Computed values

[PBE] WCrO6 [Cmm2], +1.8% shear strain between [010] and [001]: avg. NN distance r_NN = 1.718 Å, smallest first-neighbour distance of tungsten = 1.774 Å, longest W–X distance (X = first-shell neighbor) = 2.162 Å